Calculated properties

Calculations on Sr6CrRu2O12 (C2/m, no. 12) with r2SCAN+U yield a Sr 4d projected DOS at the Fermi level (states/eV per Sr atom) of 0.054, a Cr 3d projected DOS at the Fermi level (states/eV per Cr atom) of 0.22, a Ru 4d projected DOS at the Fermi level (states/eV per Ru atom) of 2.11 and an O 2p projected DOS at the Fermi level (states/eV per O atom) of 0.18.

Calculations on V3Mo4 (R-3, no. 148) with r2SCAN meta-GGA yield a V 3d projected DOS at the Fermi level (states/eV per V atom) of 0.52 and a Mo 4d projected DOS at the Fermi level (states/eV per Mo atom) of 0.39.

With r2SCAN meta-GGA, we obtain for Ba6Rh5O16 (Cmce, no. 64) a Ba 5d projected DOS at the Fermi level (states/eV per Ba atom) of 0.036, a Rh 4d projected DOS at the Fermi level (states/eV per Rh atom) of 0.66 and an O 2p projected DOS at the Fermi level (states/eV per O atom) of 0.19.

With r2SCAN meta-GGA, we obtain for Sc3Ni2PdGa3 (P-62m, no. 189) a Sc 3d projected DOS at the Fermi level (states/eV per Sc atom) of 0.75, a Ni 3d projected DOS at the Fermi level (states/eV per Ni atom) of 0.35, a Pd 4d projected DOS at the Fermi level (states/eV per Pd atom) of 0.19, a Ga 4s projected DOS at the Fermi level (states/eV per Ga atom) of 0.022 and a Ga 4p projected DOS at the Fermi level (states/eV per Ga atom) of 0.50.

Calculations on La2Bi2OS4F (P-4m2, no. 115) with r2SCAN meta-GGA yield a La 5d projected DOS at the Fermi level (states/eV per La atom) of 0.034, a La 4f projected DOS at the Fermi level (states/eV per La atom) of 0.009, a Bi 6s projected DOS at the Fermi level (states/eV per Bi atom) of 0.009, a Bi 6p projected DOS at the Fermi level (states/eV per Bi atom) of 0.94, an O 2p projected DOS at the Fermi level (states/eV per O atom) of 0.006 and a S 3p projected DOS at the Fermi level (states/eV per S atom) of 0.063.

With r2SCAN meta-GGA, we obtain for ZnIn5Ga4 (C2/m) a Zn 3d projected DOS at the Fermi level (states/eV per Zn atom) of 0.011, an In 5s projected DOS at the Fermi level (states/eV per In atom) of 0.12, an In 5p projected DOS at the Fermi level (states/eV per In atom) of 0.28, a Ga 4s projected DOS at the Fermi level (states/eV per Ga atom) of 0.11 and a Ga 4p projected DOS at the Fermi level (states/eV per Ga atom) of 0.27.

Calculations on C15 CaNi2 (Fd-3m) with r2SCAN meta-GGA yield a Ca 3d projected DOS at the Fermi level (states/eV per Ca atom) of 0.21 and a Ni 3d projected DOS at the Fermi level (states/eV per Ni atom) of 0.79.

With r2SCAN meta-GGA, we obtain for HfZrTiNiPd3As4 (Pm) an As 4p projected DOS at the Fermi level (states/eV per As atom) of 0.064.

With r2SCAN meta-GGA, we obtain for LaRh6Si3Sb (P-6m2, no. 187) a La 5d projected DOS at the Fermi level (states/eV per La atom) of 0.49, a La 4f projected DOS at the Fermi level (states/eV per La atom) of 0.059, a Rh 4d projected DOS at the Fermi level (states/eV per Rh atom) of 0.45, a Si 3p projected DOS at the Fermi level (states/eV per Si atom) of 0.23, a Sb 5s projected DOS at the Fermi level (states/eV per Sb atom) of 0.066 and a Sb 5p projected DOS at the Fermi level (states/eV per Sb atom) of 0.18.

With r2SCAN meta-GGA, we obtain for TiV6Mo3 (P2_1/m, no. 11) a Ti 3d projected DOS at the Fermi level (states/eV per Ti atom) of 1.03, a V 3d projected DOS at the Fermi level (states/eV per V atom) of 1.01 and a Mo 4d projected DOS at the Fermi level (states/eV per Mo atom) of 0.52.

Calculations on EuNi6S8 (R-3) with r2SCAN meta-GGA yield a Eu 5d projected DOS at the Fermi level (states/eV per Eu atom) of 0.13, a Eu 4f projected DOS at the Fermi level (states/eV per Eu atom) of 0.64, a Ni 3d projected DOS at the Fermi level (states/eV per Ni atom) of 0.52 and a S 3p projected DOS at the Fermi level (states/eV per S atom) of 0.22.

With r2SCAN meta-GGA, we obtain for Mg12AuIn3 (P4/mmm, no. 123) an Au 5d projected DOS at the Fermi level (states/eV per Au atom) of 0.045, an In 5s projected DOS at the Fermi level (states/eV per In atom) of 0.049 and an In 5p projected DOS at the Fermi level (states/eV per In atom) of 0.64.

Calculations on Cu2AuGa (Pmmn, no. 59) with r2SCAN meta-GGA yield a Cu 3d projected DOS at the Fermi level (states/eV per Cu atom) of 0.11, an Au 5d projected DOS at the Fermi level (states/eV per Au atom) of 0.10, a Ga 4s projected DOS at the Fermi level (states/eV per Ga atom) of 0.11 and a Ga 4p projected DOS at the Fermi level (states/eV per Ga atom) of 0.44.

Calculations on NbFe3 (P63/mmc) with r2SCAN meta-GGA yield a Nb 4d projected DOS at the Fermi level (states/eV per Nb atom) of 1.38 and a Fe 3d projected DOS at the Fermi level (states/eV per Fe atom) of 0.74.

Calculations on UB2C (R-3m, no. 166) with r2SCAN meta-GGA yield a U 6d projected DOS at the Fermi level (states/eV per U atom) of 0.14, a U 5f projected DOS at the Fermi level (states/eV per U atom) of 0.82, a B 2p projected DOS at the Fermi level (states/eV per B atom) of 0.041 and a C 2p projected DOS at the Fermi level (states/eV per C atom) of 0.035.

With r2SCAN meta-GGA, we obtain for Ta7Nb5 (Cmmm, no. 65) a Ta 5d projected DOS at the Fermi level (states/eV per Ta atom) of 1.12 and a Nb 4d projected DOS at the Fermi level (states/eV per Nb atom) of 1.15.